DFT results

| formula | symmetry | system | method | remark | n_defect for a 10% reduction in κL at 300 K [cm⁻³] | n_defect for a 50% reduction in κL at 300 K [cm⁻³] |
|---|---|---|---|---|---|---|
| 3C-silicon carbide | No. 216 | beryllium substituting for silicon (BeSi), defect charge -1, spin moment 1 μB, phonon-electron scattering not included | r2SCAN + T-matrix and Boltzmann transport | this method missed its lab check on dopants that give free carriers; the defect's scattering is probably a little low; leaves out scattering by the defect's spin or reorientation; may not be converged in the phonon mesh | 1e+19 | 1.5e+20 |